According to HSE06@PBE, a sheet of SnPtS2Se2 [P2/m] (2 layers) has a computed energy gap of 1.32 eV.
According to DFT-LDA, zinc-blende AlAs has a computed energy gap of 1.35 eV. As measured, it has a band gap of 2.16 eV (cubic, indirect).